DFT results

GGA-PBEsol run on CaCu2O2 (space group No. 141), Co(Cu) center, x_Co = 12.5% finished: total magnetization of the cell = 2 μ_B, highest spin magnetic moment among all atomic sites = 1.611 μ_B
HSE run on MnCr2GeTe6 (space group R3), Co substituting for Cr (site 1 of 2), 1 in 6 finished: total magnetization of the cell = 25.7 μ_B, highest spin magnetic moment among all atomic sites = 4.028 μ_B
GGA-PBEsol run on K2Hg2SO3Cl4 (space group No. 11), neutral S(Hg) center (next to 2 Cl), 24-site supercell (remark: doubtful: the moment doesn't fit the electron count, so bands are partly filled on this k-mesh) finished: total magnetization of the cell = 1.5 μ_B, highest spin magnetic moment among all atomic sites = 0.646 μ_B
mBEEF run on Ruddlesden-Popper Sr2TiO4 (space group I4/mmm), Br substituting for O (next to 1 Ti), 1 in 20 (remark: doubtful) finished: total magnetization of the cell = 0.111 μ_B, highest spin magnetic moment among all atomic sites = 0.024 μ_B
DD-RSH-CAM run on Cs2PbCl2At2 (space group I4/mmm), neutral H interstitial, 35-atom cell finished: total magnetization of the cell = 1 μ_B
PBEsol+D3(BJ) run on beta-Sr2SiO4 (space group P21/c), K substituting for Sr (8-fold site), 1 in 8 finished: total magnetization of the cell = 0.996 μ_B, highest spin magnetic moment among all atomic sites = 0.364 μ_B
TM run on BaMgS2O8 (space group No. 148), neutral V(Ba) center, 48-site supercell finished: total magnetization of the cell = 2 μ_B, highest spin magnetic moment among all atomic sites = 0.110 μ_B
r²SCAN run on CoCNO2H5Cl2 (space group No. 15), neutral V(Cl) center, 48-site supercell finished: total magnetization of the cell = 11 μ_B, highest spin magnetic moment among all atomic sites = 2.521 μ_B
HSE run on Ruddlesden-Popper Ba2ZrO4 (space group No. 139), Cs(Ba) center, 1 out of 10 (remark: doubtful) finished: total magnetization of the cell = 1 μ_B
r²SCAN run on SrB4O7 (space group No. 31), F(O) center (site 3 of 4), 1 out of 28 (remark: doubtful: the cell isn't fully relaxed) finished: total magnetization of the cell = 1 μ_B, highest spin magnetic moment among all atomic sites = 0.229 μ_B
r²SCAN run on K2TlInO4 (space group No. 10), Zn(In) center, 1 out of 4 finished: total magnetization of the cell = 1 μ_B, highest spin magnetic moment among all atomic sites = 0.193 μ_B
GGA-PBEsol run on CuSeO4 (space group No. 15), Nb(Se) center, 1 out of 6 finished: total magnetization of the cell = 5 μ_B, highest spin magnetic moment among all atomic sites = 0.606 μ_B
SCAN+rVV10 run on In2Al4N3P3 (space group No. 156), neutral V(N) center (site 2 of 3), 48-site supercell (remark: doubtful: the moment doesn't fit the electron count, so bands are partly filled on this k-mesh) finished: total magnetization of the cell = 0.778 μ_B, highest spin magnetic moment among all atomic sites = 0.081 μ_B
GGA-PBEsol run on Pd6NiCu (space group No. 123), neutral Ni(Pd) center (next to 2 Cu, 2 Ni and 8 Pd), 32-site supercell (remark: doubtful) finished: total magnetization of the cell = 6.807 μ_B
r2SCAN+rVV10 run on K6Fe2O5 (space group No. 8), H(O) center (site 2 of 3), 1 out of 10 finished: total magnetization of the cell = 1 μ_B, highest spin magnetic moment among all atomic sites = 3.337 μ_B
HSE run on HfZr3O8 (space group No. 21), Y(Zr) center (site 1 of 2), 1 out of 12 finished: total magnetization of the cell = 1 μ_B
GGA-PBEsol run on GaAl3Sb4 (space group Pmm2), neutral Al vacancy (site 1 of 2), 32-atom cell (remark: doubtful: the moment doesn't fit the electron count, so bands are partly filled on this k-mesh) finished: total magnetization of the cell = 0.786 μ_B, highest spin magnetic moment among all atomic sites = 0.048 μ_B
rev-vdW-DF2 run on RbO4Br (space group No. 62), neutral H(i) center, 48-site supercell finished: total magnetization of the cell = 1 μ_B, highest spin magnetic moment among all atomic sites = 0.466 μ_B
rVV10 run on InSiTe3 (space group No. 162), Co(Te) center, 1 out of 18 finished: total magnetization of the cell = 1.002 μ_B, highest spin magnetic moment among all atomic sites = 1.099 μ_B
BLYP run on NaSr3TaO6 (space group R-3c), neutral Sr vacancy, 44-atom cell finished: total magnetization of the cell = 2 μ_B, highest spin magnetic moment among all atomic sites = 0.347 μ_B
GGA-PBEsol run on Zn2PBr (space group No. 122), neutral H(i) center, 32-site supercell finished: total magnetization of the cell = 0.991 μ_B, highest spin magnetic moment among all atomic sites = 0.210 μ_B
r²SCAN run on GaAl3P3Sb (space group No. 156), neutral V(Al) center (next to 4 P), 32-site supercell (remark: doubtful: the moment doesn't fit the electron count, so bands are partly filled on this k-mesh) finished: total magnetization of the cell = 1.41 μ_B, highest spin magnetic moment among all atomic sites = 0.340 μ_B
r2SCAN+rVV10 run on Sr3CaFe4O12 (space group No. 38), neutral V(Sr) center (site 1 of 3), 40-site supercell (remark: doubtful) finished: total magnetization of the cell = 30.65 μ_B
optB88-vdW run on Cd5B3O9F (space group Cm), neutral Cd vacancy (next to 6 O), 36-atom cell finished: total magnetization of the cell = 1.999 μ_B, highest spin magnetic moment among all atomic sites = 0.174 μ_B